Crystal; Space group; Functional; Remark; Result
cobalt monosilicide; P2_13; RPBE + defect scattering theory; "not checked against measurements; only the initial slope, as a whole at.% may add far less; the functionals differ widely"; residual resistivity per at.% of excess Co (dilute limit, with Co on Si's site as the compensating defect) 165 μΩ cm
cobalt disilicide; Fm-3m; PBEsol + defect scattering theory; not checked against measurements; "residual resistivity per at.% of excess Co (dilute limit, with interstitial Co as the compensating defect) 7.95 μΩ cm; residual resistivity per at.% of excess Si (dilute limit, with Si on Co's site as the compensating defect) 7.26 μΩ cm"